Computed values

We ran LDA on HfLi<sub>2</sub>N<sub>2</sub> (P-3m1) and found that its volume is 9.6 Å³ per atom. When H (hydrogen) (Pa-3) (at 2 gigapascals) is calculated with SCAN+rVV10 (remark: doubtful: the pseudopotential, basis or grid may have caused an error), the volume is 7.1 Å³ per atom. We ran HSE06 on ordered W<sub>0.5</sub>Mo<sub>0.5</sub>Se<sub>1.25</sub>Te<sub>0.75</sub> (P3m1) and found that its electron effective mass is 0.72 electron masses. When MgOY<sub>3</sub> (Pm-3m) (in the MgLa<sub>3</sub>O lattice) is calculated with LDA, the density of states within about 0.2 eV of the Fermi level is 0.681 states/eV per atom. When AlCuPd<sub>2</sub> (Cmmm) is calculated with r2SCAN, the lattice constant a is 5.649 Å, the lattice constant b is 6.700 Å, the lattice constant c is 2.880 Å, the density is 9.244 g/cm³ and the mean distance to the nearest neighbour is 2.622 Å. We ran rMS-RPBEl on GaN (gallium(III) nitride) (+2.4% [11-20] uniaxial strain) and found that its energy relative to the unstrained cell is 5.069 meV/atom and its uniaxial stress, positive in tension is 6.851 GPa. When ordered Ba<sub>0.5</sub>Sr<sub>0.5</sub>HfO<sub>3</sub> (R3) (at 2.5 gigapascals) is calculated with SCAN+rVV10, the volume is 14.8 Å³ per atom. We ran vdW-DF2 on ordered AgTa<sub>0.5</sub>Nb<sub>2.5</sub>O<sub>8</sub> (P1) and found that its hole mass (harmonic mean over directions) is 2.019 m_e. When Hf2N2S (P-3m1) (at 6 GPa) is calculated with MS2, the calculated smallest direct gap is 2.164 eV. When HKRb<sub>2</sub>Te (P4/mmm) (+2% [100] uniaxial strain) is calculated with r²SCAN+D3(BJ)-ATM, the volume is 33.4 Å³ per atom. We ran HSE06 on MgZn2S3 (Immm) and found that its calculated smallest direct gap is 1.592 eV. When Mo<sub>3</sub>Sb<sub>2</sub>Ti<sub>3</sub> (R32) is calculated with r²SCAN+SOC, the density of states within about 0.2 eV of the Fermi level is 0.532 states/eV per atom.